| formula | symmetry | functional | mixing energy relative to TiO2 and SiO2 in the I41/amd structure [meV per atom] |
|---|---|---|---|
| TiSiO4 | I-4m2 | PW91 | 40.31 |